Computed values

Crystal & Space group & Functional & Shear modulus μ [GPa] & Young modulus [GPa] \\
\hline
CsTiNb2W8Si22N44 & Pm & r²SCAN & 43 & 108 \\
LaPd6ThS8 & Pm-3 & GGA-PBEsol & 35 & 95 \\
K3Ni5ZnAs6 & Imm2 & r2SCAN+rVV10 & 23 & 58 \\
Na4Mg2Al20O33F2 & R-3m & r²SCAN & 58 & 151 \\